First-principles data

AlAs:Sn (F-43m, N_Sn = 6.8×10²⁰ cm⁻³, 3.12% of Al sites), periodically doped with neutral impurities, r2SCAN cell parameters from before doping, excluding SOC
functional: HSE06 on r2SCAN geometries
remark: this method missed its lab check; its carriers are neither clearly free nor bound
theoretical ΔEg on doping (host-like band edges): -0.024 eV

AlP (F-43m) with Si on 6.25% of the Al sites (1.5×10²¹ cm⁻³), periodic array of neutral dopants, at the undoped r2SCAN lattice, no spin-orbit coupling
functional: LAK on r2SCAN geometries
remark: the same calculation in HSE06 missed its lab check
theoretical ΔEg on doping (host-like band edges): -0.041 eV